When Ca2Mg2As2O (space group I4/mmm, No. 139) (at 300 K) is calculated with DFT-r2SCAN, the percentage ratio of third-order to harmonic forces under classical thermal sampling is 15, the four-phonon percentage of the total scattering rate of heat-carrying phonons is 10 and the percentage contribution of tunneling to thermal conductivity is 3.

When CuAu2PS4 (space group P1) (at 300 K) is calculated with DFT-r2SCAN, the percentage ratio of third-order to harmonic forces under classical thermal sampling is 20, the four-phonon percentage of the total scattering rate of heat-carrying phonons is 23 and the percentage contribution of tunneling to thermal conductivity is 17.